DFT results

At the r2SCAN+rVV10 level, the reaction O-[C3H9Si]* + Mo(NtBu)2(NMe2)2 → O-Mo(NtBu)2(NMe2)* + [C3H9Si]NMe2 (Mo(NtBu)2(NMe2)2 = bis(tert-butylimido)bis(dimethylamido)molybdenum) at a full inhibitor layer of (dimethylamino)trimethylsilane (bound by SiMe3(NMe2) + H* → SiC3H9* + C2H7N; 2.8 per nm²) on amorphous SiO2 surface with an OH density of 4.1 nm⁻² (supercell area of 1.45 nm²) (remark: not checked against measurements; from a constrained structure, not a true saddle; one patch of a glass that a learned potential made; the slab has a lower form) shows a transition-state energy (relative to the separated reactants) of 1.78 eV and an activation barrier (from the adsorbed state) of 2.44 eV.